Computed values

An O atom (neighbours Zn at 1.90 Å (which has 4 O), Zn at 2.08 Å (4 O), In at 2.17 Å (5 O), In at 2.47 Å (5 O); 2.8 Å from the defect) at interstitial H (charge -1; as H on metal; nearest metals In at 1.9 Å, In at 2.0 Å, Zn at 2.9 Å, In at 3.1 Å and In at 3.1 Å) in amorphous indium-zinc oxide (2:1 In:Zn) was studied in r²SCAN (remark: such values missed their lab check; a learned potential made the glass; usually not the lowest form at this charge), where its ¹⁷O C_Q equals 2.63 MHz and its quadrupolar asymmetry parameter η_Q equals 0.47.

Within HSE06 on r²SCAN geometries, an O atom (bonded to 3 In and 1 Zn; 3.18 Å from the defect) at an O vacancy with one H 4.2 Å away (charge -1; as H on metal; the missing O was bonded to 2 In and 2 Zn; the metals nearest to the vacant site are In at 1.6 Å, Zn at 2.0 Å, Zn at 2.5 Å, In at 3.1 Å and Zn at 3.3 Å) in amorphous indium-zinc oxide (1:2 In:Zn) (remark: such values missed their lab check; a learned potential made the glass; it may ionize in a larger cell; metals trap two of the electrons, and in HSE06 such forms are almost never as stable as charge +1) is found to have a ¹⁷O C_Q of 1.97 MHz.

Within HSE06 on r²SCAN geometries, an O atom (bonded to 2 Ga and 1 Zn; 3.33 Å from the defect) at an O vacancy (charge +2; the missing O was bonded to 2 Ga and 1 Zn; nearest metals Zn at 2.2 Å, Ga at 2.4 Å, Ga at 2.9 Å, Zn at 3.3 Å and Ga at 3.3 Å) in amorphous gallium-zinc oxide (5:1 Ga:Zn) (remark: such values missed their lab check; a learned potential made the glass; includes a lasting rearrangement of the glass) is found to have a ¹⁷O C_Q of 5.30 MHz.

An O atom (bonded to 1 In and 3 Zn; 2.91 Å from the defect) at interstitial H (charge -1; as H on metal; nearest metals Zn at 1.7 Å, Zn at 1.7 Å, Zn at 2.6 Å, Zn at 2.7 Å and Zn at 3.0 Å) in amorphous In-Ga-Zn oxide (In:Ga:Zn = 2:1:3) was studied in HSE06 on r²SCAN geometries (remark: such values missed their lab check; a learned potential made the glass; usually not the lowest form at this charge; includes a lasting rearrangement of the glass), where its ¹⁷O C_Q equals -3.74 MHz.

An O atom (bonded to 2 In and 1 Ga; 2.63 Å from the defect) at an O vacancy holding two H (charge +2; as one H on metal and a hydroxyl; the missing O was bonded to 3 In and 1 Ga; nearest metals In at 2.1 Å, In at 2.2 Å, Ga at 2.4 Å, In at 2.4 Å and Ga at 3.7 Å) in a-InGaZnO (In:Ga:Zn = 3:2:1) was studied in r²SCAN (remark: such values missed their lab check; a learned potential made the glass), where its ¹⁷O C_Q equals 5.08 MHz and its quadrupolar asymmetry parameter η_Q equals 0.64.

Within LAK on r²SCAN geometries, an O atom (bonded to 3 Ga; 3.96 Å from the defect) at an O vacancy (charge 0; the missing O was bonded to 1 In and 2 Ga; nearest metals Ga at 1.3 Å, Ga at 1.4 Å, In at 2.6 Å, Ga at 3.3 Å and In at 3.7 Å) in amorphous indium-gallium oxide (1:5 In:Ga) (remark: such values missed their lab check; a learned potential made the glass) is found to have a ¹⁷O C_Q of 5.38 MHz.

Within r²SCAN, an O atom (bonded to 1 In and 3 Zn; 3.07 Å from the defect) at an O vacancy holding one H (charge +1; as H on metal; the missing O was bonded to 1 In and 3 Zn; nearest metals Zn at 2.0 Å, Zn at 2.2 Å, In at 2.6 Å, Zn at 2.7 Å and Zn at 3.2 Å) in amorphous indium-zinc oxide (1:5 In:Zn) (remark: such values missed their lab check; a learned potential made the glass) is found to have a ¹⁷O C_Q of 2.32 MHz and a quadrupolar asymmetry parameter η_Q of 0.64.

Within r²SCAN, an O atom (bonded to 2 In and 1 Ga at 1.96 to 2.13 Å) in amorphous indium-gallium oxide (3:1 In:Ga) (defect-free, melt-quenched sample 8) (remark: such values missed their lab check; a learned potential made the glass) is found to have a ¹⁷O C_Q of 4.86 MHz and a quadrupolar asymmetry parameter η_Q of 0.78.